DFT results

Calculations on the (10-10) facet of Ca1 Co1 O1 Te1 (P63mc) with r2SCAN+rVV10 yield an E_vac − E_VBM of 4.85 eV.
Calculations on B6 Nb5 (Cmmm) with DFT (r2SCAN) yield a bulk modulus K of 280 GPa.
With DFT (r2SCAN), we obtain for YAu2Al3 (C2/m) a heat of formation of -0.69 eV atom⁻¹.
With hybrid DFT (HSE06), we obtain for Ti9O2N4 (P-3c1) a calculated bandgap energy of 0.00 eV.
Calculations on Co1 Li2 O20 P4 Ti4 (P1) with r2SCAN+U yield a bulk modulus K of 112 GPa.
With DFT (r2SCAN), we obtain for K3Au3Tl2 (Cmcm) a heat of formation of -0.29 eV atom⁻¹.
With r2SCAN+U, scaled to measurement, we obtain for Cd3 Cl8 Na2 (R-3m) a r²SCAN+U emission energy E_em of Mn²⁺ of 1.89 eV.
With r2SCAN+U+rVV10, we obtain for Br6 Cr1 Ti1 (P-31c) a ρ of 4.32 g/cm³ and a formation energy with respect to competing phases of 6 meV atom⁻¹.
Calculations on a neutral S vacancy in HgCd4S5 (I-4) (S-rich) with hybrid DFT (HSE06) yield an E_form of 2.39 eV.
Calculations on GeSb4Te4 (P-3m1) with r2SCAN+rVV10 yield a bulk modulus K of 37 GPa.
Calculations on the (31-2) facet of N4 Sc1 Zr4 (C2/m) with DFT (r2SCAN) yield a work function of 2.73 eV.
With optB86b-vdW, we obtain for Te5 Ti1 (Cmcm) an atomic volume of 31.4 Å3/atom.